HSE06-D3(BJ) run on Q³ α-cristobalite SiO2(101) surface (4.9 SiOH nm⁻²), band of the O-H stretch of hydrogen-bonded OH bonded to Si (one mode per cell) at the reacting site before the step O-HfCl3* + H2Se → O-HfCl2(SeH)* + HCl (earlier: HfCl4 binds at O-H and loses Cl as HCl), slab model with a cell area of 1.6 nm² (remark: not checked against measurements) finished: infrared band strength per cell for out-of-plane polarisation = 130 km/mol
r²SCAN run on amorphous oxide of In and Zn in the atomic ratio 1:1, O atom (bonded to 1 In and 3 Zn; 2.76 Å from the defect) at an O vacancy holding two H (charge +2; as one H on metal and a hydroxyl; the missing O was bonded to 3 In; nearest metals In at 1.9 Å, In at 2.3 Å, In at 2.7 Å, Zn at 3.3 Å and Zn at 3.4 Å) (remark: such values missed their lab check; a learned potential made the glass; includes a lasting rearrangement of the glass) finished: ¹⁷O QCC (C_Q) = 1.22 MHz, quadrupolar asymmetry = 0.20
r2SCAN with semicore states run on amorphous oxide of In and Zn in the atomic ratio 2:1, In atom (bonded to 5 O at 2.04 to 2.33 Å), melt-quench model no. 3, without defects (remark: such values missed their lab check, which had only other elements; a learned potential made the glass) finished: ¹¹⁵In quadrupole coupling C_Q (eQV_zz/h) = -264 MHz
RPBE on rescaled r2SCAN geometries run on HfB2 (space group P6/mmm), interstitial N, under 1 bar of N2, if no compound forms (remark: not checked against measurements) finished: log₁₀ solubility of N (N/host atomic ratio) at 100 °C = -58.3, log₁₀ solubility of N (N/host atomic ratio) at 400 °C = -34.2, log₁₀ solubility of N (N/host atomic ratio) at 800 °C = -23.0
HSE06 run on oxygen vacancy in amorphous In–Sb–O (In:Sb = 5:1), 10 potential electron traps sampled, Fermi level at the conduction band bottom (remark: a learned potential made the glass; not checked against measurements) finished: percentage of sites favoring the +2 charge state energetically = 90 %, percentage of sites favoring the 0 charge state energetically = 10 %
HSE06 on r2SCAN+rVV10 geometries run on Mg-Hf co-doped wurtzite AlN with 16.7% Mg and 16.7% Hf on the cation sites, (0001)-oriented film at -2% epitaxial strain, biaxial, one Al32Mg8Hf8N48 special quasirandom structure, uniform switching through the hexagonal layered (h-BN-type) phase finished: calculated band gap Eg (at the transition state) = 2.02 eV
r²SCAN run on scandium-containing Σ = 13 (431)[-111] symmetrical tilt boundary in body-centred cubic Mo, number of solute atoms per unit GB area = 0.99 nm⁻² (remark: this method missed its lab check) finished: E_seg at the most stable site (reference: most stable site in bulk Mo, negative = bound) = -0.73 eV
HSE06 ΔSCF on r2SCAN+rVV10 geometries run on bare, unpassivated (101) surface of the anatase polymorph of TiO2, surface Ti atom (bonded to 5 O, and to S of the adsorbate; 0.7 Å below the adsorbate-free surface's top heavy atom) beside intact adsorbed EtSH, adsorbate coverage of 0.86 per nm² (remark: its lab check passed, but had no case like this; its calibration, in a metal, may not carry over; less sure for a transition metal in a compound) finished: Ti 2p3/2 binding energy (referenced to the vacuum level of the adsorbate-free surface, calibrated to one measured line) = 463.52 eV
a mean-field microkinetic model on optB88-vdW//rev-vdW-DF2 (worse than guessing on published processes) run on thermal ALD of nickel on Ni(111) from bis(ethylcyclopentadienyl)nickel(II), then H2O, doses: 10 Pa for 2 s then 100 Pa for 10 s, with 5 s purges (remark: this model missed its lab check; the model has no sink for the precursor's carbon, so any that stays limits growth; self-limited growth) finished: net per-cycle Ni growth at 400 °C = 2.0 atoms/nm²
r²SCAN run on non-crystalline In–Ga–Zn oxide with [In]:[Ga]:[Zn] = 5:1:6, Zn atom (bonded to 4 O; 3.58 Å from the defect) at interstitial H (charge -1; as a hydroxyl; nearest metals Zn at 2.4 Å, Zn at 2.4 Å, Zn at 2.4 Å, Ga at 2.6 Å and In at 2.7 Å) (remark: such values missed their lab check; a learned potential made the glass; it may ionize in a larger cell; metals trap two of the electrons, and in HSE06 such forms are almost never as stable as charge +1; includes a lasting rearrangement of the glass) finished: ⁶⁷Zn quadrupolar coupling constant C_Q = 16.4 MHz, quadrupolar asymmetry = 0.49
optB88-vdW//rev-vdW-DF2 run on Si2H6* ⟶ SiH3SiH2* + H* on a 3.4 nm⁻² EtCp-precovered, Si-terminated CoSi2(111) surface, periodic surface cell of 1.49 square nanometres (remark: the same calculation in rev-vdW-DF2 missed its lab check on clean surfaces' barriers; the layer has a lower arrangement that the search missed; the barrier may be too high, as the path starts above the reactants' lowest state; a lower path may have been missed) finished: Ea from the adsorbed reactant = 2.58 eV, ETS relative to the gas-phase reactant = 2.07 eV
DD-RSH-CAM run on zirconium dioxide (ZrO2) (space group Pca21), titanium dopant on a zirconium site (Ti(Zr)) (remark: this charge state isn't settled) finished: nearest-neighbour distance dNN of Ti (neighbour: O), charge -4 = 2.16 angstrom, off-center distance of the Ti dopant, charge state -4 = 0.08 angstrom
HSE06 on r2SCAN geometries run on F-43m 3C-SiC with Zn impurities filling 6.25% of the C sites (N_Zn = 3.0×10²¹ cm⁻³), neutral dopants on a regular lattice, r2SCAN cell of the dopant-free crystal, SOC off (remark: not checked against measurements; one dopant per cell can't show mixed charge states) finished: ratio of free-carrier concentration in the host bands to dopant concentration = 0.00
r2SCAN+rVV10 run on ZrO2:Be (Pca2₁, 3.12% cation-site substitution, 1.56% of O sites vacant for charge balance), film orientation (001), biaxial strain -2%, one Zr31BeO63 SQS, switching path: uniform, via tetragonal (remark: not checked against measurements) finished: energy offset of the reversed-polarization state from the starting state, without dopant migration = 4.6 meV per formula unit, spontaneous polarisation along c, taken as half the switched charge = 54.7 μC/cm2
r2SCAN with semicore states run on non-crystalline In–Ga–Zn oxide with [In]:[Ga]:[Zn] = 4:1:1, Ga atom (bonded to 4 O at 1.82 to 1.88 Å), melt-quench model no. 5, without defects (remark: such values missed their lab check; a learned potential made the glass) finished: NQCC C_Q for Ga-71 = 16.3 MHz
r2SCAN+rVV10 on rescaled rev-vdW-DF2 geometries run on As substituting for one Ru atom at a depth of 4.4 Å in Ru(10-11) (remark: the same calculation in rev-vdW-DF2 missed its lab check on pure metals) finished: As-on-Ru defect formation energy E_f (chemical potentials: gas-phase AsH3 − 3/2 H2 for As, elemental solid for Ru) = 0.14 eV